Simulation summary

r2SCAN+rVV10 predicts that Sr3Ca3As4P2 [P-62m] has a rms displacement at 298 K (P, c) of 0.091 Å and a rms displacement at 298 K (P, perpendicular to c) of 0.097 Å.